Calculated properties

Within DFT-PBEsol, Sc on a lattice site in C (Fd-3m, No. 227) (charge -1) (remark: from a small supercell, whose images affect the defect strongly) is found to have a diagonal element of the isotropic on-site force-constant matrix of Sc of 30.8 eV/Å².